Compound & System & Method & Remark & Result \\
\hline
CH$_{2}$OH* → HCHO* + H* on θ-CuAl$_{2}$(101) (Al/Cu-terminated) & - & harmonic transition-state theory on r2SCAN+rVV10//rev-vdW-DF2 & the same calculation in rev-vdW-DF2 missed its lab check on barriers & decadic logarithm of the forward rate coefficient in s⁻¹ at 200 °C 7.4; decadic logarithm of the forward rate coefficient in s⁻¹ at 300 °C 8.3; decadic logarithm of the forward rate coefficient in s⁻¹ at 400 °C 8.9; log10(k$_{rev}$/s⁻¹) at 300 °C, per site at unit coverages 2.4 \\
elementary step TaI$_{2}$* → TaI* + I* on the Al termination of Al$_{3}$Ta(110) at 9.3 nm⁻² C precoverage & 1.4 nm² cell & harmonic transition-state theory on r2SCAN+rVV10//rev-vdW-DF2 & the same calculation in rev-vdW-DF2 missed its lab check on clean surfaces' barriers; the surface itself rearranges; the layer rearranges into a lower form than its reference; a pose with a barely broken bond is lower; an adsorbed state may be short-lived; the layer has a lower arrangement that the search missed; counts from the reactant's rearranged layer; the top may be too high, as its layer is in a higher form than the reactant's; the search may have missed a lower arrangement of the layer; may include a further rebuilding of the surface & decadic logarithm of the forward rate coefficient in s⁻¹ at 200 °C 5.4; decadic logarithm of the forward rate coefficient in s⁻¹ at 300 °C 6.6; decadic logarithm of the forward rate coefficient in s⁻¹ at 400 °C 7.4 \\